Calculated properties

With HSE12s+SOC, we obtain for Hf₃MoCo₂Ge₃ [No. 38] a DOS within ~0.2 eV of EF of 0.278 states/eV per atom.